Calculations on ZrSiO4 (space group I41/amd) with PBE0 yield a theoretical smallest direct gap of 7.56 eV.
Calculations on cubic vacancy-ordered double perovskite Rb₂TeI₆ (structure relaxed with r2SCAN+rVV10) with G₀W₀@r2SCAN yield a theoretical smallest direct gap of 2.69 eV.